First-principles data

* alpha-Al2O3, defect pair of N replacing O and an Al vacancy defect, charge +4, C1 symmetry, local vibrational mode: the 2nd highest of 3, mainly a stretch of O-N: HSE06 at r2SCAN's lattice (remark: its lab check passed, but had no case like this) harmonic wavenumber 1365 cm-1
* β-Si3N4(0001) with 6.0 NH2 and 6.0 NH per nm², band of the symmetric N-H stretch of weakly hydrogen-bonded NH2 bonded to Si (2 modes per cell) at the reacting site after the step Mo(CO)6 → Mo(CO)5* + CO, 1.5 nm² cell: r2SCAN+rVV10 (remark: such values missed their lab check in r2SCAN+rVV10; the product may have lower forms) harmonic wavenumber (intensity-weighted mean) 3526 cm-1, harmonic wavenumber with D in place of H 2549 cm-1
* clean Ru(0001), loss peak (mostly the symmetric C-H stretch of CH3 bonded to Si) in the infrared difference spectrum (after less before, reacting groups only, field normal to the surface, 20 cm-1 line width) of the step Cl* + SiMe3* → SiMe3Cl (earlier: SiMe3Cl dissociates at its bond to Cl), 1.0 nm² cell: r2SCAN+rVV10 (remark: such values missed their lab check in r2SCAN+rVV10; the product may have lower forms) harmonic wavenumber 2991 cm-1
* α-cristobalite SiO2(101) with 4.9 single silanols per nm², band of the Si-O stretch of OH bonded to Si (mixed with the motion of the slab's own bonds; one mode per cell) at the reacting site after the step O-H* + GaMe3 → O-GaMe2* + CH4, 1.6 nm² cell: r2SCAN+rVV10 (remark: such values missed their lab check in r2SCAN+rVV10; the product may have lower forms) harmonic wavenumber 921 cm-1, harmonic wavenumber with D in place of H 925 cm-1
* hydrogen-terminated diamond (111) surface with one H on each surface C, band of the C-H stretch of CH bonded to three C (5 modes per cell) at the reacting site before the step C-H* + MoO2Cl2 → C-MoO2Cl* + HCl, 0.9 nm² cell: DFT (PBEsol) harmonic wavenumber (intensity-weighted mean) 2866 cm-1
* clean Si(001)-2×1, band of the antisymmetric deformation of SiH3 bonded to Si (mixed with the scissor of SiH2 bonded to C and Si; 2 modes per cell) at the reacting site after the step Si2H6(g) → Si2H5* + H* (at the two atoms of one dimer (bare Si and bare C)), 2.4 nm² cell: r2SCAN+rVV10 (remark: the product may have lower forms) harmonic wavenumber (intensity-weighted mean) 922 cm-1, harmonic wavenumber with D in place of H 660 cm-1
* hydroxylated monoclinic HfO2(-111), with 2.3 terminal OH and 2.3 bridging OH per nm², band of the O-H stretch of OH bonded to Hf (one mode per cell) at the reacting site before the step O-H* + WF6 → O-WF5* + HF, 1.3 nm² cell: DFT (PBEsol) (remark: such values missed their lab check in r2SCAN+rVV10) harmonic wavenumber 3704 cm-1
* gaseous InH3⁻, doublet, anion of: indium trihydride: ωB97X-D3(BJ) harmonic wavenumber (mode 1 of 6 in ascending order) 541 cm-1, harmonic wavenumber (mode 2 of 6 in ascending order) 627 cm-1, harmonic wavenumber (mode 3 of 6 in ascending order) 627 cm-1, harmonic wavenumber (mode 4 of 6 in ascending order) 1567 cm-1, harmonic wavenumber (mode 5 of 6 in ascending order) 1567 cm-1, harmonic wavenumber (mode 6 of 6 in ascending order) 1583 cm-1
* 4H-SiC (space group P63mc), Ti on Si's site next to interstitial N, 4H polytype, charge -1, Cs symmetry, local vibrational mode: the 4th highest of 4, in a phonon gap: r2SCAN meta-GGA (remark: its lab check passed, but had no case like this) harmonic wavenumber 705 cm-1, harmonic wavenumber (¹⁵N in place of ¹⁴N at the defect's N) 703 cm-1
* otherwise hydrogen-terminated Ge(110) surface, band of the scissor of PH2 bonded to Ge (one mode per cell) at the reacting site after the step PH3(g) → PH2* + H* (at two bonded surface atoms (bare Ge and bare Ge)), 1.4 nm² cell: r2SCAN+rVV10 (remark: the product may have lower forms) harmonic wavenumber 1075 cm-1, harmonic wavenumber with D in place of H 771 cm-1
* zinc-blende SiGe (space group F-43m), interstitial H, an ordered alloy, charge -1, C3v symmetry, local vibrational mode: the 2nd highest of 3, a bend or wag of H across its bond to Si, 2-fold degenerate: HSE06 at r2SCAN's lattice harmonic wavenumber (64-site cell, one k-point) 850 cm-1
* (10-10) surface of AlN with one NH2 group bonded to each outermost aluminum and one hydrogen atom to each outermost nitrogen, band of the antisymmetric N-H stretch of weakly hydrogen-bonded NH2 bonded to Al and Hf (one mode per cell) at the reacting site after the step N-H* + Hf(NMe2)4 → N-Hf(NMe2)3* + HNMe2, 0.9 nm² cell: DFT (PBEsol) (remark: the product may have lower forms) harmonic wavenumber 3332 cm-1
* rutile SnO2 (space group P42/mnm), vacancy of O next to interstitial H, charge +1, C2v symmetry, local vibrational mode: the 3rd highest of 3: HSE06 at r2SCAN's lattice (remark: the H fills the vacancy; may lie within the host's longitudinal optical band) harmonic wavenumber 785 cm-1